DFT results

[DFT-HSE06] ZnAg2SiTe3S [P1]: formation energy from the elements = -0.35 eV per atom
[DFT (LDA)] trigonal PbSrK2Si2O7 [P3]: formation energy from the elements = -2.63 eV per atom
[DFT-PBEsol] 211 MAX phase AlZr2C: formation energy from the elements = -0.72 eV per atom
[PET-OMAD-S (machine-learned potential)] tetragonal Ga2AsBi [I-42d]: formation energy from the elements = -0.10 eV per atom
[OFR2] TiSn2Te6 [R-3] (remark: doubtful: it includes the strain energy of another functional's geometry): formation energy from the elements = -0.31 eV per atom
[DFT-r2SCAN] tetragonal ordered NaIn0.5Al0.5Te2 [I-4]: formation energy from the elements = -0.80 eV per atom
[MACE-MPA-0 (machine-learned potential)] orthorhombic ordered La2Y2Sn0.5Ge1.5O [Amm2]: formation energy from the elements = -1.46 eV per atom
[DFT-HSE06] rhombohedral ordered Hg0.6Zn0.4S [R3m] (remark: doubtful: it includes the strain energy of another functional's geometry): formation energy from the elements = -0.47 eV per atom
[optPBE-vdW] trigonal ordered Mg2Sn0.5Si0.5O4 [P3m1]: formation energy from the elements = -2.65 eV per atom
[TM] SrNbSe3 [Pm-3m]: formation energy from the elements = -1.11 eV per atom
[WC] hexagonal scandium aluminate [P63/mmc] (remark: doubtful: it includes the strain energy of another functional's geometry): formation energy from the elements = -2.97 eV per atom
[r²SCAN+rVV10] tetragonal SnLi8 [I4/mmm] (remark: doubtful: it includes the strain energy of another functional's geometry): formation energy from the elements = -0.19 eV per atom
[OFR2] cubic Na2CsP [Fm-3m]: formation energy from the elements = -0.24 eV per atom
[DFT-HSE06] La2InTe [R-3m]: formation energy from the elements = -1.16 eV per atom
[PET-OMat-S (machine-learned potential)] Pb5Se4Te [Immm]: formation energy from the elements = -0.53 eV per atom
[SevenNet-0 (machine-learned potential)] tetragonal TiHfSr3O7 [I4mm]: formation energy from the elements = -3.20 eV per atom
[DFT-HSE06] cubic TlY3 [Pm-3m]: formation energy from the elements = -0.23 eV per atom
[PET-MAD-S 1.6 (machine-learned potential)] V2PdCuS4 [P312]: formation energy from the elements = -0.83 eV per atom
[DFT-r2SCAN] CrFe2Al [F-43m]: formation energy from the elements = 0.03 eV per atom
[r²SCAN-L] trigonal MoW4TaC6 [P3m1] (remark: doubtful: it includes the strain energy of another functional's geometry): formation energy from the elements = 0.32 eV per atom
[DFT-PBEsol] monoclinic zirconium germanate [Cm]: formation energy from the elements = -2.47 eV per atom
[DFT-HSE06] ScPtNS [P4/mmm] (remark: doubtful: it includes the strain energy of another functional's geometry): formation energy from the elements = -0.71 eV per atom
[r²SCAN+D3(BJ)] monoclinic Ga3Cu3Se4Te2 [Cm]: formation energy from the elements = -0.27 eV per atom
[MACE-MPA-0 (machine-learned potential)] Y2SiSe [R-3m]: formation energy from the elements = -1.33 eV per atom
[PET-OMAD-S (machine-learned potential)] Ga3Al3P4As2 [P3m1]: formation energy from the elements = -0.43 eV per atom
[DFT-r2SCAN] orthorhombic NiSc2Si4 [Ibam]: formation energy from the elements = -0.45 eV per atom
[DFT-r2SCAN] KGaSiS4 [I-4]: formation energy from the elements = -1.02 eV per atom
[DFT (LDA)] Nb2WReSe8 [Pmm2] (remark: doubtful: it includes the strain energy of another functional's geometry): formation energy from the elements = -0.62 eV per atom
[DFT-r2SCAN] Rb2K2Zn2SiGe [Cm], Cm order with 50% unlike pairs: formation energy from the elements = -0.13 eV per atom
[DFT-r2SCAN] tetragonal Mn3B [I-42m]: formation energy from the elements = 0.03 eV per atom
[DFT-PBEsol] Mn3Al5 [Cmmm]: formation energy from the elements = -0.19 eV per atom
[DFT-r2SCAN] orthorhombic Ti4GeN2 [Cmcm]: formation energy from the elements = -1.44 eV per atom